Calculated properties

| compound | symmetry | system | functional | remark | result |
|---|---|---|---|---|---|
| Fe6MnPdB4 | Amm2 | - | PBEsol | - | density of states within about 0.4 eV of the Fermi energy 0.804 states/eV per atom; spin polarisation near the Fermi level -9.78 %; GH 133.6 GPa; VRH Young's modulus 335.6 GPa; highest Γ-point phonon frequency of the simulation cell 577.8 1/cm; maximum atom-resolved spin moment 2.020 μ_B |
| Ca3La3AlGa2Si3 | C2 | - | mBEEF | - | density of states within about 0.4 eV of the Fermi energy 0.468 states/eV per atom |
| Hf2WAu | Cmmm | - | PBEsol | - | density of states within about 0.4 eV of the Fermi energy 0.755 states/eV per atom; highest Γ-point phonon frequency of the simulation cell 169.0 1/cm |
| Ni2PtAg3Bi6 | R-3 | -0.5% biaxial strain in the (0001) plane | OFR2 | - | density of states within about 0.4 eV of the Fermi energy 0.396 states/eV per atom |
| Ba2Mg2Al | C2/m | - | HSE06 | - | density of states within about 0.4 eV of the Fermi energy 0.619 states/eV per atom |
| NbV3Au3 | P6mm | - | r2SCAN | not the ground state; doubtful | density of states within about 0.4 eV of the Fermi energy 1.239 states/eV per atom; highest Γ-point phonon frequency of the simulation cell 290.4 1/cm |
| Hf3ZrV2N6 | P-6m2 | - | MS-PBEl | - | density of states within about 0.4 eV of the Fermi energy 0.477 states/eV per atom |
| Fe3PdB2 | Fmm2 | - | r2SCAN | - | density of states within about 0.4 eV of the Fermi energy 0.410 states/eV per atom; spin polarisation near the Fermi level -45.12 %; highest Γ-point phonon frequency of the simulation cell 522.3 1/cm; maximum atom-resolved spin moment 2.761 μ_B |
| CrNiP | P-62m | - | rVV10 | - | density of states within about 0.4 eV of the Fermi energy 0.824 states/eV per atom; spin polarisation near the Fermi level 13.94 %; maximum atom-resolved spin moment 2.281 μ_B |
| BaZn2P2 | Fmmm | - | HSE06 | - | density of states within about 0.4 eV of the Fermi energy 0.269 states/eV per atom |
| CdSe | P3_221 | lattice parameters set to HgSe values | vdW-DF3-opt1 | - | density of states within about 0.4 eV of the Fermi energy 0.082 states/eV per atom; highest Γ-point phonon frequency of the simulation cell 196.0 1/cm |
| Ba2Ni2Pt | P-3m1 | - | HISS | - | density of states within about 0.4 eV of the Fermi energy 0.566 states/eV per atom; highest Γ-point phonon frequency of the simulation cell 194.8 1/cm; excess enthalpy over a mechanical mixture of P-3m1 Ba2Ni3 and P-3m1 Ba2Pt3 -84.43 meV per atom |
| Nb4CuAgAl6 | C2/m | - | LDA | - | density of states within about 0.4 eV of the Fermi energy 0.468 states/eV per atom |
| HfNb5N6 | P-6m2 | - | LDA | - | density of states within about 0.4 eV of the Fermi energy 0.245 states/eV per atom |
| Hf2SSe3 | P-1 | lattice parameters set to Ti2SSe3 values | LDA | - | density of states within about 0.4 eV of the Fermi energy 0.167 states/eV per atom |
| Nb3VAu4 | I4/mmm | - | LDA | - | density of states within about 0.4 eV of the Fermi energy 1.013 states/eV per atom; spin polarisation near the Fermi level 1.18 %; maximum atom-resolved spin moment 0.224 μ_B |
| PbSi7C2Ge6 | Imm2 | - | r2SCAN | - | density of states within about 0.4 eV of the Fermi energy 0.189 states/eV per atom |
| Gd2La2ON3 | Pm | - | PBEsol | - | density of states within about 0.4 eV of the Fermi energy 0.221 states/eV per atom; spin polarisation near the Fermi level -15.97 %; GH 85.90 GPa; VRH Young's modulus 215.5 GPa; highest Γ-point phonon frequency of the simulation cell 476.3 1/cm; maximum atom-resolved spin moment 6.892 μ_B |
| SrNbO2 | R-3m | - | r2SCAN | - | density of states within about 0.4 eV of the Fermi energy 0.453 states/eV per atom; highest Γ-point phonon frequency of the simulation cell 451.2 1/cm |
| V3Re | Cmmm | - | PBEsol | - | density of states within about 0.4 eV of the Fermi energy 0.884 states/eV per atom |
| Sc2ZrPd3 | Immm | - | BEEF-vdW | - | density of states within about 0.4 eV of the Fermi energy 0.712 states/eV per atom |
| ZrSc2Al9 | P-3m1 | - | PBEsol | - | density of states within about 0.4 eV of the Fermi energy 0.342 states/eV per atom; GH 73.26 GPa; VRH Young's modulus 175.9 GPa; highest Γ-point phonon frequency of the simulation cell 337.7 1/cm; Poisson's ratio (Voigt–Reuss–Hill average) 0.201; polycrystalline P-wave velocity 7.504 km s⁻¹ |
| HfMo4Se10 | P-3m1 | on the lattice of HfSn4Se10 | optB86b-vdW | - | density of states within about 0.4 eV of the Fermi energy 0.942 states/eV per atom; spin polarisation near the Fermi level 14.64 %; maximum atom-resolved spin moment 0.859 μ_B |
| NbSe2 | P63/mmc | - | GFN1-xTB (tight binding) | - | density of states within about 0.4 eV of the Fermi energy 1.004 states/eV per atom |